DFT-r2SCAN predicts that Ca dissolved in CW (P-6m2) (rich limits set by the pure elements or spontaneous vacancies, ignoring other compounds) (remark: this method missed its lab check; may not be converged with the cell's size; this route is in doubt) has an activation energy for W-vacancy-mediated diffusion at equilibrium under W-rich conditions, referenced to the most stable site of 9.38 eV and an equilibrium activation energy for diffusion by the W vacancy mechanism, relative to its most stable site (C-rich limit) of 8.92 eV.

optB86b-vdW on r2SCAN geometries predicts that Au dissolved in CW2 (P-31m) (rich limits set by the pure elements or spontaneous vacancies, ignoring other compounds) (remark: the same calculation in r2SCAN missed its lab check) has an activation energy for W-vacancy-mediated diffusion at equilibrium under W-rich conditions, referenced to the most stable site of 4.29 eV and an equilibrium activation energy for diffusion by the W vacancy mechanism, relative to its most stable site (C-rich limit) of 4.21 eV.